Computed values

PBEsol run on Cs1 I1 O6 Pb1 (No. 149), at 20 gigapascals (remark: without LO-TO splitting) finished: maximum zone-center phonon frequency (no LO-TO splitting) = 722 cm^-1
r2SCAN run on Zr2WTa3 (R-3m) finished: theoretical band gap = 0.00 eV
PBEsol run on Mo1 Rh2 (No. 63) (remark: without LO-TO splitting) finished: maximum zone-center phonon frequency (no LO-TO splitting) = 248 cm^-1
LDA run on As4 Be1 Mg1 Si2 (No. 82) (remark: doubtful) finished: total (electronic + ionic) dielectric constant = 12.6
LAK run on Ir1 Rh1 Ta1 Zn1 (No. 119) finished: DOS within ~0.2 eV of E_F = 0.261 states/eV per atom, mean magnitude of the group velocity on the Fermi surface = 7.516 10⁵ m/s
HSE06 run on Al3 Pd1 Sr1 (No. 107), +3.38% shear deformation between [001] and [110] finished: minimum optical phonon frequency ω_min at the Γ point (imaginary modes negative) = 104.3 cm^-1
HSE06+D3(BJ) run on 1T-ZrTe2 (P-3m1), +4.5% uniaxial strain along [1-100], other dimensions held (remark: without LO-TO splitting) finished: maximum zone-center phonon frequency (no LO-TO splitting) = 231 cm^-1
PBEsol run on B1 Ga5 In1 P7 (No. 160) finished: G_H = 49.30 GPa, E_VRH = 124.2 GPa, C11 = 150.6 GPa, C12 = 55.14 GPa, C13 = 43.98 GPa, C33 = 191.3 GPa
PBEsol run on Au6 Hg2 Pt3 Zn1 (No. 35), -1% (100) biaxial strain finished: minimum optical phonon frequency ω_min at the Γ point (imaginary modes negative) = 49.73 cm^-1
PBEsol run on Zr6CN5 (P-31m), on the lattice of Nb6CN5 finished: electron-phonon resistivity at 300 K = 12.9 μΩ·cm
SevenNet-l3i5 (machine-learned potential) run on Hf1 Ir2 Y1 (No. 123) finished: minimum optical phonon frequency ω_min at the Γ point (imaginary modes negative) = 61.30 cm^-1
PBEsol run on Y2LuAuZn2 (P-3m1) finished: DOS within ~0.2 eV of E_F = 0.742 states/eV per atom, G_H = 34.96 GPa, E_VRH = 91.49 GPa, C11 = 132.1 GPa, C12 = 56.86 GPa, C13 = 51.11 GPa